Simulation summary

SrBiO3 (P21/c), interstitial Na | r2SCAN meta-GGA (remark: may include the filling of a band) | binding energy of a single interstitial Na atom -0.32 eV | insertion voltage for a single Na atom -0.32 V